Computed values

Q: What does HSE06-D3(BJ)//r2SCAN+rVV10 give for the reaction Ru(tmm)(CO)3 → Ru(tmm)(CO)2* + CO (Ru(tmm)(CO)3 = tricarbonyl(trimethylenemethane)ruthenium) at a full inhibitor layer of benzotriazole (bound by benzotriazole + NH2* → C6H4N3* + NH3; 3.4 per nm²) on amorphous Si3N4 with 4.3 NH2 and 4.3 NH per 100 Å² of surface (1.16 nm² surface unit cell) (remark: not checked against measurements; from a constrained structure, not a true saddle; its edge-sharing tetrahedra may be unusually reactive; one patch of a glass that a learned potential made; the slab has a lower form)?
A: The apparent barrier (transition state vs. separated reactants) is 3.16 eV, the activation barrier from the adsorbed state is 3.79 eV and the ΔE_TS, inhibited minus uninhibited surface, each at its best site is 2.32 eV.

Q: What does r2SCAN+rVV10 give for the reaction Mo(NtBu)2(NMe2)2 → Mo(NtBu)(NMe2)2* + NtBu* (Mo(NtBu)2(NMe2)2 = bis(tert-butylimido)bis(dimethylamido)molybdenum) at a full inhibitor layer of ethanol (bound by EtOH → C2H5O* + ½ H2; 5.9 per nm²) on clean (110) surface of molybdenum (1.54 nm² surface unit cell) (remark: not checked against measurements; a structure isn't fully relaxed; from a constrained structure, not a true saddle; the inhibitors move aside, over an unknown barrier)?
A: The apparent barrier (transition state vs. separated reactants) is 4.05 eV, the activation barrier from the adsorbed state is 4.82 eV and the ΔE_TS, inhibited minus uninhibited surface, each at its best site is 8.88 eV.

Q: What does rev-vdW-DF2//r2SCAN+rVV10 give for the reaction O-[C4H12NSi]* + Hf(NEtMe)4 → O-Hf(NEtMe)3* + [C4H12NSi]NEtMe (Hf(NEtMe)4 = tetrakis(ethylmethylamido)hafnium) at a full inhibitor layer of bis(dimethylamino)dimethylsilane (bound by SiMe2(NMe2)2 + H* → SiC4H12N* + C2H7N; 2.1 per nm²) on non-crystalline SiO2 with 4.1 surface OH groups per square nanometer (1.45 nm² surface unit cell) (remark: not checked against measurements; an unconfirmed saddle; one patch of a glass that a learned potential made; the slab has a lower form)?
A: The apparent barrier (transition state vs. separated reactants) is 1.68 eV and the activation barrier from the adsorbed state is 2.41 eV.

Task: estimate the r2SCAN+rVV10 result for the reaction Mo(C6H6)2 → Mo(C6H6)* + C6H6 at a full inhibitor layer of bis(dimethylamino)dimethylsilane (bound by SiMe2(NMe2)2 + H* → SiC4H12N* + C2H7N; 1.8 per nm²) on non-crystalline Al2O3 with 7.2 surface OH groups per square nanometer (1.11 nm² surface unit cell) (remark: not checked against measurements; a structure isn't fully relaxed; from a constrained structure, not a true saddle; one patch of a glass that a learned potential made; the slab has a lower form).
Answer: apparent barrier (transition state vs. separated reactants) 1.06 eV and ΔE_TS, inhibited minus uninhibited surface, each at its best site 0.15 eV